Simulation summary

Within r²SCAN+D3(BJ), Sb substituting for Te (site 1 of 3) in MoVSeTe3 (space group P3m1) (1 out of 12) is found to have a density of states within about 0.4 eV of the Fermi energy of 0.458 states/eV per atom, a DOS spin polarization near EF of 18.87 %, a net spin magnetisation per cell of 4.114 μB and a largest local magnetic moment (spin contribution) of 1.253 μB.